Computed values

rev-vdW-DF2 predicts that the CH3C(CH2)(CH3)NH2 adsorbate on Ni(111) has a shortest C–Ni bond length between adsorbate and surface of 2.02 Å, a shortest H–Ni bond length between adsorbate and surface of 1.79 Å, a shortest N–Ni bond length between adsorbate and surface of 2.01 Å, a C–H bond length in the adsorbate of 1.15 Å, a maximum C–C bond distance in the adsorbate of 1.54 Å and a C–N bond length in the adsorbate of 1.50 Å.